Calculated properties

hybrid DFT (HSE06) predicts that Au<sub>3</sub>InBi<sub>2</sub> (Cmcm) (remark: doubtful: it includes the strain energy of another functional's geometry) has an E<sub>form</sub> of -0.1 eV/atom.